Simulation summary

Crystal; Symmetry; Case; Theory; Remark; B_0 [GPa]
PuB6 (plutonium hexaboride); P4/mmm, No. 123; -; DFT-PBEsol; -; 177
CrRh2; I4/mmm, No. 139; -; DFT-r2SCAN; -; 275
Cu2SnSiH12; P-1, No. 2; -; SevenNet-0 (machine-learned potential); -; 45
AlB2-type YB2; P6/mmm; -; DFT-PBEsol; -; 173
YCo2B2; Fddd, No. 70; -; DFT-PBEsol; -; 188
MoCo3Si2; P4/mmm; -; DFT-r2SCAN; -; 254
VMo3B4; Cmc21, No. 36; 50% unlike-species pairs, Cmc21 ordering; PET-OMAD-S (machine-learned potential); -; 280
1T-TiSeS; -; -; rev-vdW-DF2; -; 38
LaAg3O4; Pm-3n; -; SevenNet-0 (machine-learned potential); -; 116
WMo2S2Se4; Cm, No. 8; -; GFN1-xTB (tight binding); doubtful: it relaxed to a cell whose proportions differ from the given one's by over 8%; 52
delafossite ScAgO2; R-3m, No. 166; -; DFT-PBEsol; -; 137
Sr2MoO5; C2, No. 5; -; CHGNet 0.3.0 (machine-learned potential); -; 50
MgPd4Zn2Ga; Cmmm, No. 65; -; PET-OMat-S (machine-learned potential); -; 127
CuInSiTe4; I-4, No. 82; -; DFT-HSE06; -; 28
FeRh3Ni3; I4mm; -; PET-OMat-S (machine-learned potential); -; 197
CoB (cobalt monoboride); I41/amd, No. 141; -; DFT-PBEsol; -; 321